Formula  Space group  Method  Result  measured
LiCu7Mo3O16(ClO4)  Pm  HSE06  density 4.21 g/cm³; energy above competing phases 75 meV/atom  -
α-samarium(III) sulfide  -  r2SCAN  density 5.75 g/cm³; energy above competing phases -45 meV/atom  density = 5.84 g/cm³ (orthorhombic)
Cd2Zn2Ti9N8  P-3m1  r2SCAN  density 6.21 g/cm³; energy above competing phases 12 meV/atom; cohesive energy 5.59 eV/atom; states at Fermi level 0.45 per eV per atom  -
Pd6GaO8  Fm-3m  r2SCAN  density 6.70 g/cm³; energy above competing phases 48 meV/atom; cohesive energy 4.12 eV/atom; states at Fermi level 0.42 per eV per atom  -